[r²SCAN] NdAuGa3 in I4mm: density = 9.18 g/cm³, energy above competing phases = -27 meV/atom, states at Fermi level = 0.22 per eV per atom
[r²SCAN] MgCdGe2P4 in I-4: bulk modulus = 73 GPa
[r²SCAN] Sr2PO3N in Pnma: volume = 13.9 Å³ per atom
[r²SCAN] AgBi5Nb4O18 in Cm, neutral O vacancy, O-rich: formation energy = 4.30 eV
[r2SCAN+U] ferric antimonate (FeSbO4) in Cmmm: formation energy = -1.69 eV per atom
[HSE] BiGaO3 in Pcca: calculated band gap = 3.11 eV
[r2SCAN+rVV10] tetraphosphorus tetrasulfide (P4S4) in P21/c: magnetic moment = 0.00 μB per atom
[r2SCAN+rVV10] GeAs4Se8 in F-43m, neutral vacant Ge site (Va_Ge), Ge-rich: formation energy = 1.58 eV
[r2SCAN+rVV10] Cu2CdSnSe2S2 in C2: shear modulus = 23 GPa, Young's modulus = 62 GPa
[r²SCAN] MgZnGa in C2/m: formation energy = -0.12 eV per atom
[HSE] Zn2InPN4 in Pmn21: calculated least direct gap = 2.83 eV
[RPBE] (10-10) Pt2InSb surface in P-6m2: adsorption energy of whole H2O in RPBE = -0.18 eV
[RPBE] (110) Gd2Hg surface in I4/mmm (remark: on (110), next to Gd): barrier to splitting gaseous NH3 in RPBE = 0.28 eV, barrier to splitting adsorbed NH3 in RPBE = 0.87 eV, transition-state energy for splitting NH3 in RPBE = 0.28 eV, energy of NH3's fragments side by side in RPBE = -1.67 eV
[r²SCAN] Zn35MnO36 in P3m1: formation energy = -1.64 eV per atom
[r²SCAN] Ta4VSi3 in I4/mcm: density = 11.78 g/cm³, cohesive energy = 6.96 eV/atom, states at Fermi level = 0.421 per eV per atom
[PET-MAD corrected by r2SCAN] HfTi2N4 in Cmcm, temperature: 1600: difference between the largest and the smallest expansion along the cell's axes, from 300 K to 1600 K, in dynamics under a potential corrected by DFT = 3.3 10⁻⁶/K
[r2SCAN+rVV10] CaSn3 in Pm-3m: magnetic moment = 0.00 μB per atom
[r²SCAN] Sr4Ga3Si in Pmm2: magnetic moment = 0.00 μB per atom
[r²SCAN] RbSnIO6 in P6322: calculated band gap = 3.07 eV
[r2SCAN+rVV10] K2MoF5 in C2/c: shear modulus = 13 GPa, Young's modulus = 36 GPa
[r²SCAN] AgMg2GaS4 in Pmn21, neutral Mg vacancy: change of the net moment by a vacancy = 2 μB
[HSE] AgZn2BO4 in I-42m (remark: or more): least vertical distance from the electrons' band to the next, near its edge, in HSE06 = 3 eV
[r2SCAN+rVV10] CaPr2Te4 in P2/m: density = 5.38 g/cm³, energy above competing phases = 67 meV/atom
[rev-vdW-DF2] 1T-TiS2 in P-3m1, no spin: formation energy = -1.40 eV per atom; vs experimental value: TiS2 (P-3m1): formation enthalpy -400.8 kJ/mol (298.15 K)